[r2SCAN+rVV10 shifted to the HSE06 gap] NaH2AsO4·H2O (P21/m): refractive index at long wavelengths = 1.57, electronic permittivity = 2.45, refractive index at 589 nm = 1.58, birefringence at long wavelengths = 0.038, birefringence at 589 nm = 0.040, Abbe number = 62 [measured: NaH2AsO4(H2O)1 (orthorhombic): refractive index 1.5535 (at 589 nm)]
[r2SCAN shifted to the HSE06 gap] CaGeF6 (R-3): refractive index at long wavelengths = 1.39, electronic permittivity = 1.94, refractive index at 589 nm = 1.40, birefringence at long wavelengths = 0.001, birefringence at 589 nm = 0.001, Abbe number = 110
[r2SCAN shifted to the HSE06 gap + SOC] Li2PbSiSe3S (Cm): refractive index at long wavelengths = 2.73, electronic permittivity = 7.46, refractive index at 589 nm = 3.24, birefringence at long wavelengths = 0.212, birefringence at 589 nm = 0.428, onset of direct absorption at 1 per μm = 1.86 eV
[r2SCAN shifted to the HSE06 gap] CaCoN (P42/mmc): refractive index at long wavelengths = 4.11, electronic permittivity = 16.9, refractive index at 589 nm = 2.87, birefringence at long wavelengths = 0.563, birefringence at 589 nm = 1.240, onset of direct absorption at 1 per μm = 0.76 eV
[r2SCAN+rVV10 shifted to the HSE06 gap] Rb2AgCmBr6 (Fm-3m): refractive index at long wavelengths = 1.77, electronic permittivity = 3.13, refractive index at 589 nm = 1.80, Abbe number = 36, onset of direct absorption at 1 per μm = 5.02 eV, computed onset above band gap = 0.98 eV
[r2SCAN+rVV10 shifted to the HSE06 gap] C3H12BN (trimethylamine borane) (P21/c): refractive index at long wavelengths = 1.53, electronic permittivity = 2.35, refractive index at 589 nm = 1.55, birefringence at long wavelengths = 0.024, birefringence at 589 nm = 0.025, Abbe number = 64
[r2SCAN shifted to the HSE06 gap] CaSbO2At (Cmcm): refractive index at long wavelengths = 2.30, electronic permittivity = 5.29, refractive index at 589 nm = 2.42, birefringence at long wavelengths = 0.120, birefringence at 589 nm = 0.154, Abbe number = 15
[r2SCAN shifted to the HSE06 gap] K2PtS2 (Immm): refractive index at long wavelengths = 2.25, electronic permittivity = 5.05, refractive index at 589 nm = 2.38, birefringence at long wavelengths = 0.588, birefringence at 589 nm = 0.730, onset of direct absorption at 1 per μm = 3.26 eV